r2SCAN+rVV10 run on Sr2OBrCl (C2/m) finished: energy above hull (E_hull) = 71 meV per atom, cohesive energy = 4.70 eV/atom, mass density = 3.83 g/cm³